CaPbTe₂ (space group P4/mmm)
functional: HSEsol
remark: doubtful: it includes the strain energy of another functional's geometry
mixing energy relative to CaTe and PbTe in the Fm-3m structure: 58.14 meV atom⁻¹